{"compound": "Ba₂PrNbO₆", "space_group": "No. 148", "method": "DFT-HSE06", "remark": "4f levels left out", "theoretical Eg^dir [eV]": 4.63}
{"compound": "C12H14N4O6Zn", "space_group": "P-1", "method": "DFT-HSE06", "theoretical Eg^dir [eV]": 4.07, "theoretical band-gap energy (incl. SOC) [eV]": 3.98}